First-principles data

When an In atom (bonded to 5 O at 2.01 to 2.35 Å) in amorphous phase of InGaZnO₄ (3 K/ps quench) (defect-free quenched configuration #7) is calculated with HSE06 on r²SCAN geometries (remark: such values missed their lab check, which had only other elements; a learned potential made the glass), the ¹¹⁵In quadrupolar coupling constant C_Q is -342 MHz.

When the reaction FeI₂(CO)₄(g) + e⁻ → FeI(CO)₄⁻(g) + I(g) is calculated with B2GP-PLYP-D3(BJ)//ωB97X-D3(BJ) (remark: not checked against measurements; the double hybrid and the other functionals disagree), the thermochemical onset at 0 K is -3.00 eV.

When octafluorocyclobutane adsorbed on bare C54-TiSi2(001) (undissociated, 0.64 molecules/nm²) is calculated with rev-vdW-DF2 (remark: not checked against measurements; the thin slab distorts; the surface is metastable, as it has a lower form; at best metastable, as a reacted form is lower in r2SCAN+rVV10), the electronic adsorption energy ΔE_ads, exothermic negative is -0.37 eV.

When an isolated neutral C–Ag atom pair (lowest electronic state found, unrestricted calculation) is calculated with scalar-relativistic r²SCAN, the N↑ − N↓ at 0.15 Å separation is 1, the N↑ − N↓ at 0.2 Å separation is 3, the N↑ − N↓ at 0.25 Å separation is 3, the N↑ − N↓ at 0.3 Å separation is 3, the N↑ − N↓ at 0.35 Å separation is 3 and the N↑ − N↓ at 0.4 Å separation is 3.

We ran DD-PBE0 on HSE06 geometries on Sb on Al's site in alpha-Al2O3 (R-3c) (charge -3, spin 1/2, about C1 symmetry, nucleus: O with 4 Al at 1.86 to 2.06 Å, 2.92 Å from the atom with the most spin) (remark: this charge is never the stable one) and found that its isotropic ¹⁷O hyperfine constant A_iso is -40.8 MHz, its ¹⁷O dipolar hyperfine coupling T (A∥ = a_iso + 2T) is -6.05 MHz, its oxygen-17 quadrupole coupling constant (QCC) is 3.45 MHz and its local spin population from Voronoi analysis is 0.045 electrons.

When the recoil ejection of NH from the surface of (0001)-oriented beta-Si₃N₄ with 6.0 NH₂ plus 6.0 NH per nm² of surface (NH launched as a whole along the outward normal, its N having 2 bonds to surface Si and lying 2.35 Å below the outermost atom, 1.50 nm² surface cell, T = 0 K) is calculated with PBEsol on r²SCAN geometries (remark: not checked against measurements), the energy required to fully detach neutral NH without re-optimisation of either fragment is 7.71 eV.

We ran binary-encounter-Bethe (BEB) theory on Hartree-Fock orbitals with an ωB97M-V threshold on gaseous AlMe2(OtBu) (name: (tert-butoxo)dimethylaluminium) (remark: not checked against measurements) and found that its total EI cross section (70 eV) is 20.5 Å², its total EI cross section (100 eV) is 20.0 Å², its total EI cross section (200 eV) is 15.9 Å², its total EI cross section (500 eV) is 9.32 Å² and its total EI cross section (1000 eV) is 5.64 Å².

We ran transition-state theory on HSE06-D3(BJ)//r²SCAN+rVV10 on the reaction O-H* + MoO2Cl2 → O-MoO2Cl* + HCl at a full inhibitor layer of butanethiol (bound by BuSH + OH* → C4H9S* + H2O; 3.3 per nm²) on a-HfO₂ with a surface OH coverage of 6.7 per nm² (lateral cell area 1.19 nm², under 10 Pa of gas) (remark: not checked against measurements; from a constrained structure, not a true saddle; one patch of a glass that a learned potential made; the top may be a constrained point on the way into the layer; with estimated vibrations) and found that its log10 of net reaction events per site per second at 250 °C, disregarding competing reactions is 1.5, its log10 of net reaction events per site per second at 400 °C, disregarding competing reactions is 1.1 and its log10 of net reaction events per site per second at 550 °C, disregarding competing reactions is 0.8.

We ran rev-vdW-DF2//r²SCAN+rVV10 on tetrakis(dimethylamido)molybdenum adsorbed on wurtzite-type CoO(0001) surface with a bridging OH coverage of 5.7 nm⁻² (model of the native oxide of Co) (1.40 nm² surface unit cell) (remark: not checked against measurements; an electron probably moves on adsorption; includes a rearrangement of the surface; its electronic state is in doubt; this method nearly closes the oxide's gap) and found that its non-dissociative adsorption energy (negative if bound) is -2.08 eV.

We ran ωB97M-V//ωB97X-D3(BJ) on dissociative electron ionisation of an isolated IrO(OH) molecule into Ir(OH)⁺, atomic oxygen and 2 outgoing electrons (remark: not checked against measurements; unsure, as CCSD(T) disagrees) and found that its thermochemical onset at 0 K is 14.26 eV.

When the dissociation of adsorbed HN(CH₃)₂ into adsorbed N(CH₃)₂ and H on Cu(111) is calculated with r²SCAN+rVV10//rev-vdW-DF2 (remark: the same calculation in rev-vdW-DF2 missed its lab check), the barrier height from the adsorbed reactant to the transition state is 1.63 eV and the transition-state energy referenced to the vapour-phase reactant is 0.56 eV.

When zinc blende AlN co-doped with 4.17% Zn and 2.08% Ta on the cation sites (σ = 0, single SQS configuration, Al₄₅Zn₂TaN₄₈) is calculated with DFT-LDA (remark: not checked against measurements), the energy relative to the wurtzite-type (B4) structure is 53.4 meV per formula unit.

When a Si dangling bond (backed by three Si, a centre of the Pb family) near the interface of SiO₂ on Si₀.₇₅Ge₀.₂₅(110) with the in-plane lattice parameter of the Si₀.₇₅Ge₀.₂₅ fixed to that of Si (0.9 Å into the Si0.75Ge0.25 from interface 1, total charge 0, reaction: Si• + H2 → Si-H + H) is calculated with HISS (remark: one path at one site in one model; the released atom ends up bonded, not free; the reactants have a lower arrangement; the same calculation in HSE06 missed its lab check), the E_a (forward) is 1.08 eV.

When gold substituting for indium (Au_In) in cubic indium monophosphide (F4̄3m, no. 216) (neutral defect with 2 unpaired electrons) is calculated with r²SCAN + T-matrix and Boltzmann transport (remark: this method missed its lab check; leaves out scattering by the defect's spin or reorientation; sensitive to a small gap between the defect's levels), the critical defect concentration for a 10% drop in κ_L at room temperature is 7.3e+17 cm^-3 and the critical defect concentration for a 50% drop in κ_L at room temperature is 1.2e+19 cm^-3.

We ran transition-state theory on rev-vdW-DF2//r²SCAN+rVV10 on the reaction Hf(NMe2)4 → Hf(NMe2)3* + NMe2* (dissociative adsorption) on unpassivated AlN(101̄0) surface (surface cell area 0.93 nm²) (remark: r2SCAN+rVV10 missed its lab check on barriers; a barrierless path may exist; a higher saddle may lie on the way; a lower path may exist; crowded by its periodic images; the saddle covers only a later part of the step) and found that its log₁₀ of the first-order rate constant for crossing the barrier from the start of the path, in s⁻¹, at 100 °C is 10.3, its log₁₀ of the first-order rate constant for crossing the barrier from the start of the path, in s⁻¹, at 200 °C is 10.8, its log₁₀ of the first-order rate constant for crossing the barrier from the start of the path, in s⁻¹, at 300 °C is 11.2 and its log₁₀ of the first-order rate constant for crossing the barrier from the start of the path, in s⁻¹, at 400 °C is 11.5.

We ran r²SCAN-D4//ωB97X-D3(BJ) on the gas-phase dissociative electron attachment e⁻ + CF2=CFCH=CH2 → CF2CFCHCH + H⁻ (parent molecule: 1,1,2-trifluoro-1,3-butadiene) (remark: not checked against measurements) and found that its thermochemical onset at 0 K is 3.92 eV.